gas-phase ion-pair formation e⁻ + As(OEt)2 → As(OEt)⁻ + OEt⁺ (rearranged) + e⁻ / CCSD(T)//ωB97X-D3(BJ) (remark: not checked against measurements) / 0 K thermochemical limit for the reaction 8.51 eV
the gas-phase ion-pair formation e⁻ + ZnEt(OSiH3) → Zn(OSiH3)⁻ + C2H5⁺ + e⁻ / PBE0-D3(BJ)//ωB97X-D3(BJ) (remark: not checked against measurements) / 0 K thermochemical limit for the reaction 9.02 eV
gas-phase dissociative electron attachment e⁻ + Ir(EtCp)(C2H4) → Ir(C2H4)⁻ + EtCp / PBE0-D3(BJ)//ωB97X-D3(BJ) (remark: not checked against measurements; a ground state's spin is unsure) / 0 K thermochemical limit for the reaction 3.33 eV
gas-phase ion-pair formation e⁻ + PH2Et → PHEt⁺ (rearranged) + H⁻ + e⁻ / B2GP-PLYP-D3(BJ)//ωB97X-D3(BJ) (remark: not checked against measurements) / 0 K thermochemical limit for the reaction 10.81 eV
the gas-phase ion-pair formation e⁻ + Si2H6 → SiH3⁺ + SiH3⁻ + e⁻ / B2GP-PLYP-D3(BJ)//ωB97X-D3(BJ) (remark: not checked against measurements) / 0 K thermochemical limit for the reaction 9.98 eV
the gas-phase dissociative electron attachment e⁻ + 4-FC6H4NH2 → C6H6N (SMILES Nc1cc[c]cc1) + F⁻, parent molecule: 4-fluoroaniline / CCSD(T)//ωB97X-D3(BJ) (remark: not checked against measurements) / 0 K thermochemical limit for the reaction 2.05 eV
CF2CFCF + F⁻ channel of DEA to gaseous CF2CFCF2, parent molecule: pentafluoroallyl radical / B2GP-PLYP-D3(BJ)//ωB97X-D3(BJ) (remark: not checked against measurements) / 0 K thermochemical limit for the reaction 0.94 eV
O-loss channel forming Rh(OH)⁻ in DEA to gaseous RhO(OH) / CCSD(T)//ωB97X-D3(BJ) (remark: not checked against measurements; some of this molecule's thresholds have a large triples correction; a ground state's spin is unsure) / 0 K thermochemical limit for the reaction 3.22 eV
I⁻ + SnO⁺ ion-pair channel of gas-phase SnOI under electron impact / ωB97M-V//ωB97X-D3(BJ) (remark: not checked against measurements) / 0 K thermochemical limit for the reaction 7.27 eV
gas-phase dissociative ionization e⁻ + RhCp(CO)(NMe3) → RhCp(NMe3)⁺ + CO + 2 e⁻ / r²SCAN-D4//ωB97X-D3(BJ) (remark: not checked against measurements) / 0 K thermochemical limit for the reaction 7.99 eV
the gas-phase dissociative ionization e⁻ + ICN → CI + N⁺ + 2 e⁻, parent molecule: cyanogen iodide / PBE0-D3(BJ)//ωB97X-D3(BJ) / 0 K thermochemical limit for the reaction 22.92 eV
the gas-phase dissociative ionization e⁻ + SiHF2Br → SiF2Br⁺ + H + 2 e⁻ / CCSD(T)//ωB97X-D3(BJ) (remark: not checked against measurements) / 0 K thermochemical limit for the reaction 12.45 eV